{"compound": "CrZnF6", "space_group": "R-3", "system": "-1.2% uniaxial strain along [0001]", "method": "MACE-MPA-0 (machine-learned potential)", "volume [Å3/atom]": 13.7}
{"compound": "K2HgSiSe4", "space_group": "I-42m", "system": "-1.2% uniaxial strain along [001]", "method": "LDA", "volume [Å3/atom]": 24.9}
{"compound": "AuNb", "space_group": "Pmma", "method": "r2SCAN", "volume [Å3/atom]": 17.3}
{"compound": "PdFe4Nb", "space_group": "F-43m", "method": "PBEsol", "volume [Å3/atom]": 12.3}
{"compound": "Pt2YMg2", "space_group": "I4/mmm", "method": "HSE06", "volume [Å3/atom]": 19.9}
{"compound": "ordered NbAs0.5P0.5", "space_group": "Pc", "method": "PET-OMat-S+D3(BJ) (machine-learned potential)", "volume [Å3/atom]": 16.4}
{"compound": "RuMnP4", "space_group": "P2/m", "method": "MACE-MPA-0 (machine-learned potential)", "volume [Å3/atom]": 14.0}
{"compound": "PtSnTe4", "space_group": "Imma", "method": "PET-MAD-S 1.6 (machine-learned potential)", "volume [Å3/atom]": 31.6}
{"compound": "MgSbS2Cl", "space_group": "C2/m", "method": "PBEsol", "volume [Å3/atom]": 21.9}
{"compound": "KCoSe2", "space_group": "R3m", "method": "PET-OMat-S (machine-learned potential)", "volume [Å3/atom]": 21.8}
{"compound": "YTeH", "space_group": "P63/mmc", "method": "LDA", "volume [Å3/atom]": 18.4}
{"compound": "ZnBeMg2S4", "space_group": "R3m", "method": "r2SCAN", "volume [Å3/atom]": 19.8}